DFT-PBEsol gives BiPO4 (space group Cmmm) a volumetric mass density of 7.281 g cm⁻³, an average nearest-neighbor distance ⟨d_NN⟩ of 1.813 Å, an a-axis lattice constant of 6.878 Å, a lattice constant b of 7.000 Å, a lattice parameter c of 2.879 Å and a ⟨d_NN⟩ (P site, 6-fold coordination) of 1.769 Å. Experimentally, BiPO4 (P21/m) has a density of 6.323 g/cm³.
PET-OMAD-S (machine-learned potential) predicts that Ga3AlO6 (space group R3) (+1.6% biaxial strain in the (0001) plane, other dimensions held) has a total energy per atom referenced to zero strain of 8.012 meV per atom and a mean in-plane normal stress in the tension-positive convention of 8.217 GPa.
DFT-PBE gives tetragonal AgNb (space group P4/mmm) (remark: doubtful: it includes the strain energy of another functional's geometry) an energy relative to the Pmma phase of -4.58 meV per atom.
DFT-PBEsol gives CSiO4 (space group F-43m) (remark: doubtful) a harmonic mean of the directional hole effective masses of 1.416 m0.